Calculated properties

hexagonal hafnium carbide (HfC) (No. 194) / DFT-r2SCAN / bulk modulus B0 193 GPa; vs measured: HfC (B1 NaCl, Fm-3m): bulk modulus = 242 GPa (298 K)
tetragonal copper cadmium germanium selenide / r²SCAN+rVV10 / bulk modulus B0 67 GPa
monoclinic Cu2 O4 Y1 (No. 15) / r²SCAN+U / bulk modulus B0 173 GPa
rhombohedral Al2 As3 Ga1 Ge2 (No. 160) / DFT-r2SCAN / bulk modulus B0 73 GPa